We ran optB88-vdW//rev-vdW-DF2 on Mo(321): cyclo[C(CH2CH3)CH2CH2CHCHCH]* → cyclo[C(CH2CH3)CH2CHCHCHCH]* + H* (remark: not checked against measurements) and found that its energy change of the surface reaction, each species adsorbed on its own is -0.50 eV. When the reaction Hf(NEtMe)4 → C12H31HfN4* + H* (by C-H scission; Hf(NEtMe)4 = tetrakis(ethylmethylamido)hafnium) at a full inhibitor layer of butanal (bound by butanal → C4H7O* + ½ H2; 4.0 per nm²) on bare W(110) slab (slab cell with a surface area of 1.48 nm²) is calculated with r2SCAN+rVV10 (remark: not checked against measurements), the reaction energy with the products still adsorbed, referenced to the separated reactants is 0.75 eV. When adsorbed TaBr2 + adsorbed H → adsorbed TaBr + adsorbed HBr on Si-terminated TaSi2(10-12) is calculated with optB88-vdW//rev-vdW-DF2 (remark: this method puts whole depositions too far uphill), the energy change of the surface reaction, each species adsorbed on its own is 1.43 eV. We ran rev-vdW-DF2//r2SCAN+rVV10 on the reaction Ru(dmpd)2 → C14H21Ru* + H* (by C-H scission; Ru(dmpd)2 = bis(2,4-dimethylpentadienyl)ruthenium) on bare Ru(0001) slab (slab cell with a surface area of 1.01 nm²) (remark: not checked against measurements) and found that its ΔE_rxn (separated reactants → adsorbed products, surface annealed) is -3.70 eV. We ran RPBE//rev-vdW-DF2 on the transfer of one chlorine atom from adsorbed Mo(NH)(OH)Cl to the Mo/N-terminated β-Mo2N(001) surface to leave adsorbed Mo(NH)(OH) (remark: this method puts whole depositions too far uphill) and found that its energy change of the surface reaction, each species adsorbed on its own is -0.21 eV. We ran ωB97M-V//r2SCAN+rVV10 on the reaction O-[C10H23Si]* + Ru(EtCp)2 → O-Ru(EtCp)* + [C10H23Si]EtCp (Ru(EtCp)2 = bis(ethylcyclopentadienyl)ruthenium) at a full inhibitor layer of (dimethylamino)dimethyl(octyl)silane (bound by SiMe2(nOct)(NMe2) + H* → SiC10H23* + C2H7N; 0.7 per nm²) on methylated a-SiO2 representing SiOCH, with surface densities of 2.8 nm⁻² for Si-CH3 and 1.4 nm⁻² for OH (slab cell with a surface area of 1.45 nm²) (remark: not checked against measurements; one patch of a glass that a learned potential made; the slab may have a lower form) and found that its reaction energy with the products still adsorbed, referenced to the separated reactants is 3.23 eV and its reaction energy to the fully separated products, referenced to the separated reactants is 4.01 eV. When the etch step *Ir + *Br → IrBr(g) (the Ir is an adatom, and takes Br from the terrace) on Ir(111) with 1.0 Br/nm² on the terrace (A = 1.02 nm² per surface cell) is calculated with RPBE//r2SCAN+rVV10 (remark: not checked against measurements; its electronic state is in doubt; the open-shell product is less sure), the overall reaction energy to the desorbed products is 3.63 eV. When the reaction MoO2Cl2 → MoO2Cl* + Cl* at a full inhibitor layer of acetylacetone (enol) (bound by Hacac → C5H7O2* + H*; 2.6 per nm²) on clean C54-TiSi2(001) (slab cell with a surface area of 1.57 nm²) is calculated with optB88-vdW//r2SCAN+rVV10 (remark: not checked against measurements; other bonds change too; the inhibitors move aside, over an unknown barrier; the slab has a lower form), the reaction energy with the products still adsorbed, referenced to the separated reactants is -1.64 eV. We ran r2SCAN+rVV10 on the reaction RuO4 → RuO3* + O* at a full inhibitor layer of ethanol (bound by EtOH → C2H5O* + ½ H2; 4.7 per nm²), less one molecule per cell, on bare Cu(111) slab (slab cell with a surface area of 1.48 nm²) (remark: not checked against measurements; the inhibitors move aside, over an unknown barrier) and found that its reaction energy with the products still adsorbed, referenced to the separated reactants is -3.62 eV. We ran RPBE//rev-vdW-DF2 on the reaction SiH2I2* → SiH2I* + I* on Si-terminated CoSi2(111) (remark: not checked against measurements) and found that its energy change of the surface reaction, each species adsorbed on its own is -1.03 eV. When N2H4(a) → NH2NH(a) + H(a) on TiN(100)-N/Ti is calculated with rev-vdW-DF2 (remark: not checked against measurements), the energy change of the surface reaction, each species adsorbed on its own is 0.39 eV. We ran HSE06-D3(BJ)//r2SCAN+rVV10 on the reaction [C4H10O3P]* + Ru(tmm)(CO)3 → [C4H10O3P]Ru(tmm)(CO)2* + CO (Ru(tmm)(CO)3 = tricarbonyl(trimethylenemethane)ruthenium) at a full inhibitor layer of butylphosphonic acid (bound by BuPO3H2 + OH* → PC4H10O3* + H2O; 3.3 per nm²), less one molecule per cell, on a-HfO2 (6.7 OH/nm²) (slab cell with a surface area of 1.19 nm²) (remark: not checked against measurements; one patch of a glass that a learned potential made) and found that its reaction energy with the products still adsorbed, referenced to the separated reactants is 0.59 eV. When the etch step (*Si)2(*SiF)GeF + F2(g) → (*Si)2GeF2 + *SiF2 (F2 breaking the Ge-Si dimer bond; Ge in place of the reacting Si atom) on F-terminated Si(100)-(2×1), one F per dimer atom (A = 1.18 nm² per surface cell) is calculated with RPBE//r2SCAN+rVV10 (remark: not checked against measurements), the reaction energy from the separated reactants to the product is -6.45 eV. When CCHCHCHCCHCH2CO(ads) → CH2CHCCHCHCHC(ads) + CO(ads) on Rh(111) is calculated with RPBE//rev-vdW-DF2 (remark: not checked against measurements), the energy change of the surface reaction, each species adsorbed on its own is -1.04 eV. We ran r2SCAN+rVV10 on the etch step (*N)2SiF2 + H2O(g) → (*N)SiF2(OH) + *NH (H2O breaking the Si-N back bond; once the site has reacted with 1 HF) on amorphous Si3N4 with 4.3 F and 4.3 NH per nm² (1.16 nm² cell, Si site starting with 1.58 and 1.58 Å bonds to F and 1.73 and 1.74 Å bonds to N) (remark: not checked against measurements; its edge-sharing tetrahedra may be unusually reactive; one patch of a glass that a learned potential made; one site of one small amorphous model; the surface is metastable, as it has a lower form) and found that its reaction energy from the separated reactants to the product is -0.76 eV. When the reaction Ta((CH3)3CN)(N(CH3)2)N* → Ta((CH3)3CN)(N(CH3)2)* + N* on N-terminated ε-TaN(10-11) is calculated with rev-vdW-DF2 (remark: this method puts whole depositions too far uphill), the energy change of the surface reaction, each species adsorbed on its own is 0.65 eV.